Calculations on the (211) surface plane of Ba3Ca2Mo2O12Sr (#115) with r2SCAN meta-GGA yield an E_surf of 1.06 J m-2.
Calculations on Bi2GeIn2 (#12) with r2SCAN+rVV10 yield a modulus of elasticity in shear of 10 GPa and a Young's modulus of 27 GPa.
With r2SCAN+rVV10, we obtain for Ga8SbAs7 (F-43m) a bulk modulus K of 72 GPa.
Calculations on Np2O2S (#164) with r2SCAN meta-GGA yield a bulk modulus K of 102 GPa.
With PBEsol+DMFT at 600 K with a fixed double counting, we obtain for Co5Ti (#65) a magnetic-ion character at the poorer band edge in DMFT, set to 0 if gapless or if a wide band determines the gap of 0.00 %.
With HSE06 hybrid DFT, we obtain for Ag2HfS3 (#64) a theoretical bandgap energy of 1.96 eV.
Calculations on wurtzite GaN (P63mc) with AFQMC on cohesion (with the RPA's size correction) yield a cohesive energy from auxiliary-field quantum Monte Carlo of 4.606 eV per atom and a fraction of the cohesive energy due to electron correlation of 46 %. In experiments on it, the cohesive energy is 4.48 eV per atom (wurtzite).
With r2SCAN meta-GGA, we obtain for the (212) surface plane of Co2FeSn3 (#51) an E_surf of 1.10 J m-2.
Calculations on Co2B (dicobalt boride) (#140) with r2SCAN, Reuss's bound at 300 K yield a r2SCAN-calculated K_Reuss at 300 K of 263.8 GPa.
With r2SCAN meta-GGA, we obtain for CaCl3H4N (#26) a modulus of elasticity in shear of 13 GPa and a Young's modulus of 35 GPa.
With r2SCAN meta-GGA, we obtain for Ga3OsY2 (#194) a modulus of elasticity in shear of 67 GPa and a Young's modulus of 168 GPa.
Calculations on As4Hf3Ni4 (#71) with r2SCAN meta-GGA yield a bulk modulus K of 164 GPa.